We ran r²SCAN on MgZn3 (Pmmn) and found that its mean Bader charge (Mg) is 1.57 e and its mean Bader charge (Zn) is -0.52 e.

We ran r²SCAN on Bi$_2$Sc$_4$N (No. 139) and found that its mean Bader charge (Sc) is 1.45 e, its mean Bader charge (Bi) is -1.87 e and its mean Bader charge (N) is -2.05 e.

We ran r²SCAN on AuAg$_2$Y$_3$ (No. 123) and found that its mean Bader charge (Y) is 1.64 e, its mean Bader charge (Ag) is -1.54 e and its mean Bader charge (Au) is -1.85 e.

We ran r²SCAN on Mo$_4$Nb$_3$Ti (No. 47) and found that its mean Bader charge (Ti) is 1.15 e, its mean Bader charge (Nb) is 0.53 e and its mean Bader charge (Mo) is -0.68 e.

We ran r2SCAN+U on Rh$_3$FeLi$_2$O$_8$ (No. 166) and found that its mean Bader charge (Li) is 0.91 e, its mean Bader charge (Fe) is 1.88 e, its mean Bader charge (Rh) is 1.53 e and its mean Bader charge (O) is -1.04 e.

We ran r²SCAN on Al$_5$TaTi$_6$ (No. 65) and found that its mean Bader charge (Ti) is 0.85 e, its mean Bader charge (Ta) is -0.93 e and its mean Bader charge (Al) is -0.83 e.

When Hf8MnPd3 (P4/mmm) is calculated with r²SCAN, the mean Bader charge (Mn) is -0.76 e and the mean Bader charge (Pd) is -1.50 e.

We ran r²SCAN on alpha-PtNa$_2$O$_3$ and found that its mean Bader charge (Na) is 0.87 e, its mean Bader charge (Pt) is 1.50 e and its mean Bader charge (O) is -1.08 e.

When Sn$_3$Co$_2$Mn (No. 65) is calculated with r²SCAN, the mean Bader charge (Mn) is 0.39 e, the mean Bader charge (Co) is -0.35 e and the mean Bader charge (Sn) is 0.10 e.

When Pa$_2$SeBr$_8$ (No. 12) is calculated with r2SCAN+rVV10, the mean Bader charge (Pa) is 2.37 e, the mean Bader charge (Se) is -0.76 e and the mean Bader charge (Br) is -0.50 e.

When W$_2$ScYC$_3$ (No. 8) is calculated with r²SCAN, the mean Bader charge (Y) is 1.71 e, the mean Bader charge (Sc) is 1.69 e, the mean Bader charge (W) is 0.99 e and the mean Bader charge (C) is -1.79 e.

When ordered K$_{0.5}$Li$_{0.5}$YCl$_4$ (No. 10) is calculated with r2SCAN+rVV10, the mean Bader charge (K) is 0.85 e, the mean Bader charge (Li) is 0.92 e, the mean Bader charge (Y) is 2.19 e and the mean Bader charge (Cl) is -0.77 e.

We ran r²SCAN on Ni4Cu2Si7 (C2/m) and found that its mean Bader charge (Ni) is -0.95 e, its mean Bader charge (Cu) is 0.07 e and its mean Bader charge (Si) is 0.52 e.

We ran r²SCAN on SrCaLa14 (P4/mmm) and found that its mean Bader charge (Sr) is 0.92 e, its mean Bader charge (Ca) is 1.04 e and its mean Bader charge (La) is -0.14 e.

When CaLaAgSe3 (Cmcm) is calculated with r2SCAN+rVV10, the mean Bader charge (Ag) is 0.09 e, the mean Bader charge (Ca) is 1.54 e, the mean Bader charge (La) is 1.81 e and the mean Bader charge (Se) is -1.15 e.

When Ni$_2$CaAs$_2$ (No. 129) is calculated with r²SCAN, the mean Bader charge (Ca) is 1.41 e, the mean Bader charge (Ni) is -0.11 e and the mean Bader charge (As) is -0.59 e.

We ran r²SCAN on Fe4NiPt4 (I4/mmm) and found that its mean Bader charge (Fe) is 0.60 e, its mean Bader charge (Ni) is 0.28 e and its mean Bader charge (Pt) is -0.67 e.

We ran r²SCAN on WNb$_4$Ta$_2$ (No. 2) and found that its mean Bader charge (Ta) is 0.03 e, its mean Bader charge (Nb) is 0.18 e and its mean Bader charge (W) is -0.77 e.

When BiAgPtPd (No. 216) is calculated with r²SCAN, the mean Bader charge (Pd) is -0.21 e, the mean Bader charge (Pt) is -0.64 e, the mean Bader charge (Ag) is 0.15 e and the mean Bader charge (Bi) is 0.70 e.

When CaYAuS3 (Cmcm) is calculated with r²SCAN, the mean Bader charge (Ca) is 1.56 e, the mean Bader charge (Y) is 2.01 e, the mean Bader charge (Au) is -0.15 e and the mean Bader charge (S) is -1.14 e.

We ran r²SCAN on La2Ni6AlSi (C2/m) and found that its mean Bader charge (La) is 1.51 e, its mean Bader charge (Ni) is -0.75 e, its mean Bader charge (Al) is 1.49 e and its mean Bader charge (Si) is 0.00 e.

We ran r²SCAN on Ga$_4$Au$_2$Ca$_3$ (No. 12) and found that its mean Bader charge (Ca) is 1.39 e, its mean Bader charge (Au) is -1.30 e and its mean Bader charge (Ga) is -0.39 e.

We ran r²SCAN on Bi$_2$PtRuZr$_2$ (No. 122) and found that its mean Bader charge (Zr) is 1.61 e, its mean Bader charge (Ru) is -1.28 e, its mean Bader charge (Pt) is -1.61 e and its mean Bader charge (Bi) is -0.17 e.

We ran r²SCAN on RuAcLa$_3$ (No. 12) and found that its mean Bader charge (La) is 0.55 e, its mean Bader charge (Ac) is 0.38 e and its mean Bader charge (Ru) is -2.03 e.